Compound & Symmetry & Theory & Calculated smallest direct gap [eV] & Calculated band gap including spin-orbit coupling [eV] & Theoretical density [g cm⁻³] & Decomposition energy ΔE_d (compound minus competing phases) [meV/atom] & experiment \\
\hline
Ag₂HgSnS₄ & I-42m, tetragonal & HSE06 & 1.01 & 0.99 & 5.53 & -17 & Ag2HgSnS4 (orthorhombic): density = 5.774 g/cm³ (calculated from lattice parameters, X-ray); Ag2HgSnS4 (wurtzite-stannite, Pmn21): band gap = 1.32 eV \\